First-principles data

formula	system	functional	remark	result
amorphous InGaZnO4	O atom (bonded to 1 Ga and 3 Zn at 1.83 to 2.13 Å), defect-free, quenched sample 5	HSE06 on r2SCAN geometries	such values missed their lab check; a learned potential made the glass	electric quadrupole coupling constant C_Q of the O-17 nucleus -4.16 MHz
hydroxylated m-HfO2(-111) with terminal and bridging OH coverages of 2.3 and 2.3 nm⁻²	C atom (in C3H9HfNO; bonded to 2 H, N and C) of the adsorbed product of the step (O)2Hf(NEtMe)2* + H2O → (O)2Hf(NEtMe)(OH)* + HNEtMe (earlier: Hf(NEtMe)4 binds at O-H and loses NEtMe as HNEtMe, then the grafted group loses NEtMe as HNEtMe to another O-H), at a coverage of 0.76/nm²	r2SCAN+rVV10	the product may have lower forms	length of the C–H bond 1.10 Å; length of the C–N bond 1.45 Å; bond distance R(C–C) 1.52 Å; height z (z = 0 at the top heavy atom of the adsorbate-free surface) 3.0 Å
bare Ru(0001)	reaction HfCp(NMe2)3 → C11H22HfN3* + H* (by C-H scission; HfCp(NMe2)3 = (cyclopentadienyl)tris(dimethylamido)hafnium) at a full inhibitor layer of N,N-dimethylaniline (bound by PhNMe2 → C8H10N* + ½ H2; 1.9 per nm²), 1.57 nm² cell	rev-vdW-DF2//r2SCAN+rVV10	not checked against measurements; a product has no bond to the surface, and might desorb	reaction energy before product desorption, relative to the separated reactants 0.23 eV
β-Si3N4(0001) with 6.0 OH and 6.0 NH per nm²	etch step (*N)2(*NH)Si(OH) + H2O(g) → (*N)2Si(OH)2···*NH2 (H2O adding across the Si-N back bond (to *NH), with a neighbouring group of the surface as the proton's relay), 1.50 nm² cell	rev-vdW-DF2//r2SCAN+rVV10	not checked against measurements; the surface is metastable, as it has a lower form	adsorption energy of the pre-reaction complex (negative if exothermic) -0.58 eV; product energy relative to the separated reactants 0.91 eV
Cl_O in amorphous In-Ga-Zn-O (In:Ga:Zn = 1:1:2)	oxygen site, nearest neighbors in the defect-free cell: Ga 1.90 Å, Zn 2.08 Å, In 2.09 Å, Zn 2.25 Å	HISS	a learned potential made the glass; not checked against measurements; one site in one model; includes a lasting rearrangement of the glass	(+1/-1) CTL below the CBM -0.33 eV
hydroxylated monoclinic ZrO2 (-111) facet with 4.5 μ-OH groups per nm²	O atom (in C4H10O3P; bonded to H and P, and to Zr of the surface; donating an H bond to O) of reacted BuPO3H2 (split into C4H10O3P (on Zr) and H (on O)), at a coverage of 0.75/nm²	HSE06 ΔSCF on r2SCAN+rVV10 geometries	not checked against measurements; other products may be lower	core-level O 1s binding-energy shift (relative to O bonded to H and P in gaseous BuPO3H2) -1.91 eV
splitting of Si(CH3)(OH)* into co-products CH3* and SiOH* on the (110) face of tungsten	-	RPBE//rev-vdW-DF2	not checked against measurements	reaction energy relative to isolated adsorbed species, without coadsorbate interactions -0.47 eV
bare α-Al2O3(0001)	ordered monolayer of the carboxylic acid C5H10O2 (R-COOH → RCOO* + H*, R = butyl, H* on a surface anion), 5.11 molecules per nm², 1 per cell	BEEF-vdW on rev-vdW-DF2 geometries	this kind of calculation missed its lab check; such changes were mostly too negative	Φ_coated − Φ_uncoated (step in E_vac at zero band bending) -0.24 eV
amorphous In-Ga-Zn oxide (In:Ga:Zn = 4:1:1)	In atom (bonded to 6 O; 2.97 Å from the defect) at interstitial H (charge +1; as a hydroxyl; nearest metals In at 2.7 Å, In at 2.8 Å, In at 2.9 Å, In at 3.0 Å and In at 3.1 Å)	r2SCAN	not checked against measurements; a learned potential made the glass; includes a lasting rearrangement of the glass; without the cell's charged background, about 0.2 eV higher per unit of positive charge; with the core hole its sign may differ	initial-state In 1s binding energy relative to the average for indium in the defect-free film -0.02 eV; initial-state ΔBE(In 1s) vs. the same atom without the defect 0.12 eV
the gas-phase ligand exchange In(CH3)3 + Si2H6 → InH(CH3)2 + CH3SiH2SiH3	-	transition-state theory with Eckart tunneling on ωB97M-V//ωB97X-D3(BJ)	not checked against measurements	log₁₀[k∞(100 °C)/(cm³ molec⁻¹ s⁻¹)] -32.2; log₁₀[k∞(200 °C)/(cm³ molec⁻¹ s⁻¹)] -28.6; log₁₀[k∞(300 °C)/(cm³ molec⁻¹ s⁻¹)] -26.2; log₁₀[k∞(400 °C)/(cm³ molec⁻¹ s⁻¹)] -24.5
Cl/GaAs(110) with 5.9 Cl atoms nm⁻² adsorbed on the originally clean surface	reaction HCl(g) → Cl(surface) + 1/2 H2(g), A = 1.35 nm² per surface cell	rev-vdW-DF2//r2SCAN+rVV10	r2SCAN+rVV10 missed its lab check on metals; a rebuilt layer, which a real surface needn't reach	mean energy of reaction for building up this coverage from zero -0.97 eV
Si(001)-(2×1) with H on the surrounding sites and one P atom in the nearest non-bonded equivalent top-layer site	reaction Ge2H6(g) → GeH3* + GeH3* (dissociative adsorption) at the two atoms of one dimer (bare Si and bare Si), no hydrogen adsorbed on phosphorus, 2.36 nm^2 supercell	r2SCAN+rVV10	-	ZPE(adsorbed state before reaction) − ZPE(separated reactants) 0.01 eV; ΔZPE of reaction (separated reactants → product) 0.03 eV
amorphous gallium zinc oxide with an atomic Ga:Zn ratio of 1:1	O atom (bonded to 1 Ga and 3 Zn; 2.92 Å from the defect) at an O vacancy holding one H (charge -1; as H on metal; the missing O was bonded to 1 Ga and 3 Zn; nearest metals Ga at 1.5 Å, Zn at 1.7 Å, Zn at 1.8 Å, Zn at 2.0 Å and Ga at 3.3 Å)	r2SCAN	not checked against measurements; a learned potential made the glass; metals trap two of the electrons, and in HSE06 such forms are almost never as stable as charge +1; without the cell's charged background, about 0.2 eV higher per unit of positive charge; with the core hole its sign may differ	initial-state O 1s binding energy relative to the average for oxygen in the defect-free film -0.47 eV; initial-state ΔBE(O 1s) vs. the same atom without the defect 0.03 eV
gas-phase dissociative ionization e⁻ + ZrCl(OEt) → Zr(OEt)⁺ + Cl + 2 e⁻	-	ωB97M-V//ωB97X-D3(BJ)	not checked against measurements; a ground state's spin is unsure	thermodynamic threshold energy at 0 K 11.03 eV
amorphous Ga-Zn oxide (Ga:Zn = 2:1)	Ga atom (neighbours O at 1.91, 1.92, 2.11 and 2.17 Å; H at 1.54 Å; nearest metal Ga at 2.83 Å; 1.54 Å from the defect) at an O vacancy holding one H (charge -1; as H on metal; the missing O was bonded to 3 Ga; nearest metals Ga at 1.4 Å, Ga at 1.6 Å, Ga at 2.2 Å, Ga at 3.4 Å and Zn at 3.4 Å)	r2SCAN	not checked against measurements; a learned potential made the glass; metals trap two of the electrons, and in HSE06 such forms are almost never as stable as charge +1; without the cell's charged background, about 0.2 eV higher per unit of positive charge; with the core hole its sign may differ	initial-state Ga 1s binding energy relative to the average for gallium in the defect-free film 0.20 eV; initial-state ΔBE(Ga 1s) vs. the same atom without the defect -0.55 eV
the gas-phase dissociative ionization e⁻ + TaO(OMe)2 → Ta(OMe)2 + O⁺ + 2 e⁻	-	ωB97M-V//ωB97X-D3(BJ)	not checked against measurements; a ground state's spin is unsure	thermodynamic threshold energy at 0 K 21.31 eV